Within PET-MAD-S 1.6 (machine-learned potential), orthorhombic intermetallic PdPb4 (Ccce) is found to have a heat of formation of -0.16 eV atom⁻¹.
The Ta(Ti) defect in rocksalt TiC (1/16 substitution) was studied in r2SCAN, where its cell length a equals 4.343 Å, its ⟨d⟩ from the doped site to its 6 NNs equals 2.183 Å and its per-atom volume change ΔV/V_0 equals 0.684 %.
Within PBEsol, a neutral Pd-on-Ga antisite (9-fold site) in PdGa5 (I4/mcm) (48-atom cell, Ga-rich) is found to have a formation enthalpy of 1.10 eV.
Within r2SCAN, the (110) surface of tetragonal VLaO4 (I41/amd) (7.9-Å-thick slab) is found to have a calculated smallest direct gap of 3.266 eV.
The neutral Al(Mg) defect in olivine-type Al2MgS4 (28-site supercell, all Δμ = 0 relative to the elemental phases) was studied in optB88-vdW (remark: doubtful: it includes the strain energy of another functional's geometry), where its formation enthalpy equals 2.28 eV.
The neutral V(Al) defect (site 3 of 4) in rhombohedral Al4HfZrC5 (aluminum hafnium zirconium carbide) (R3m) (33-site supercell, all Δμ = 0 relative to the elemental phases) was studied in PBEsol (remark: doubtful: it includes the strain energy of another functional's geometry), where its formation enthalpy equals 6.30 eV.
Within PET-OMat-S (machine-learned potential), the Sb(Sn) defect (site 1 of 2) in monoclinic Sn2Si3Ge5 (Cm) (1/6 substitution) is found to have a ΔE_sub of 0.35 eV.
The (111) surface of bcc Fe (Im-3m) (7.3 Å film) was studied in PW91, where its net magnetic moment μ equals 2.65 μB per atom.
Within r²SCAN+rVV10, the (001) surface of beta-SbO2 (11.8-Å-thick slab) is found to have a specific surface energy of 1.59 J/m^2.
Within PBEsol, F substituting for O (site 1 of 3) in Sn3GeO8 (Immm) (1 in 16) is found to have a calculated widest gap in the density of states around E_F of 0.506 eV and a calculated ε(lowest unoccupied) − ε(highest occupied) of 0.000 eV.
Within rev-vdW-DF2, an atomically thin sheet of monoclinic WSeS (C2/m) (1L) is found to have a cleavage energy of 0.38 J/m^2.
The neutral V(F) defect in tetragonal NaAuF4 (sodium gold fluoride) (I4/mcm) (24 atoms/cell) was studied in HSE06@PBE (remark: doubtful), where its calculated widest gap in the density of states around E_F equals 2.449 eV.
The (11-20) surface of trigonal Al3Sb2As (P3m1) (4.3-Å-thick slab) was studied in HSE06@PBE, where its calculated smallest direct gap equals 2.319 eV.
Within LDA, monoclinic Cs3KSe6 (cesium potassium selenide) (Cm) is found to have an electron effective mass m* of 0.48 mₑ.
The Li(Ni) defect (site 1 of 3) in monoclinic FeNi5O6 (iron nickel oxide) (C2/m) (1/10 substitution) was studied in PBE (remark: not the ground state; doubtful), where its mean density of states in a window of roughly ±0.4 eV centred on E_F equals 0.556 states/eV per atom, its spin polarization near E_F equals -32.44 % and its net magnetic moment of the simulation cell (spin only) equals 26.21 Bohr magnetons.
beta-Li2SO4 was studied in PBE, where its calculated smallest direct gap equals 5.881 eV.
monoclinic TaNbS4 (tantalum niobium sulfide) (P2/m) was studied in PBE+D3(BJ), where its cell length a equals 5.748 Å, its lattice parameter b equals 3.323 Å, its unit-cell parameter c equals 5.757 Å, its density ρ equals 6.072 g/cm^3, its mean distance to the closest neighbouring atom equals 2.464 Å and its lattice parameter β (conventional cell) equals 90.07 °.
Within PBEsol+D3(BJ), wurtzite AlN (P63mc) (remark: doubtful: it includes the strain energy of another functional's geometry) is found to have a heat of formation of -1.56 eV atom⁻¹. When it is measured, the formation enthalpy is -318.6 kJ/mol (hexagonal).
The (110) surface of CrB-type ZrSi (14.0-Å-thick slab) was studied in PBEsol, where its calculated E_g equals 0.00 eV. In experiments on bulk ZrSi (B27, Pnma), the band gap is 0 eV (metallic, no gap).
Within WC, an atomically thin sheet of GeBiScTe4 (remark: doubtful) is found to have an electron affinity (EA) of 4.82 eV.
trigonal AlInPSb (P3m1) was studied in r2SCAN, where its cell length a equals 4.262 Å and its unit-cell parameter c equals 6.994 Å.
The (100) surface of orthorhombic ZnMnF2Cl2 (Cmmm) (13.6-Å-thick slab) was studied in PET-OMat-S (machine-learned potential), where its specific surface energy equals 0.20 J/m^2.
Within PBE, the (100) surface of tetragonal Li2BaGeS4 (I-42m) (10.0-Å-thick slab) is found to have an electron affinity (EA) of 3.86 eV.
Ga substituting for Si in 2H-SiC (P63mc) (under -0.75% of biaxial strain in the (0001) plane, 1 in 18) was studied in SevenNet-l3i5 (machine-learned potential), where its ΔE_sub equals 1.67 eV.
Within PBE0@PBE, a neutral O vacancy in alpha-quartz SiO2 (P3221) (27-atom cell) is found to have a calculated widest gap in the density of states around E_F of 7.874 eV and a calculated ε(lowest unoccupied) − ε(highest occupied) of 7.874 eV. When undoped SiO2 (quartz, P3121) is measured, the band gap is 9.0 eV (approximate).
Within LDA, the (11-20) surface of rhombohedral Pb5S3SeTe (R3m) (6.4-Å-thick slab) is found to have an electron affinity (EA) of 4.24 eV.
The (110) surface of thortveitite-type In2Si2O7 (5.2-Å-thick slab) was studied in PBEsol, where its valence band maximum below the vacuum level equals 7.30 eV.
Within PBE, the (100) surface of orthorhombic MnP (manganese phosphide) (Pnma) (5.2-Å-thick slab) is found to have a WF of 4.67 eV.
Within PBE, the (100) surface of tetragonal Co2NiSi6 (cobalt nickel silicide) (I4/mmm) (7.6-Å-thick slab) is found to have a mean distance to the closest neighbouring atom of 2.314 Å, a slab thickness between the outermost nuclei of 6.027 Å and a shortest interatomic contact of 2.264 Å.
The (010) surface of orthorhombic GeSiO4 (Cmmm) (12.3-Å-thick slab) was studied in HSE06@PBE, where its calculated E_g equals 4.24 eV.
Within r²SCAN+D3(BJ), an atomically thin sheet of monoclinic MoTeSe (C2/m) (1L) is found to have a hole effective mass (harmonic mean over directions) of 0.638 mₑ.
monoclinic Hf3SSe2Te3 (Cm) was studied in vdW-DF-cx, where its mean density of states in a window of roughly ±0.2 eV centred on E_F equals 0.187 states/eV per atom.